DFT results

When the strontium cobalt germanide Sr2CoGe (R3m) is calculated with PBEsol+DMFT, the largest lasting moment of a d shell in the paramagnet is 0.317 μB, the largest instantaneous moment of a d shell is 1.413 μB and the mass enhancement of the quasiparticles is 1.305.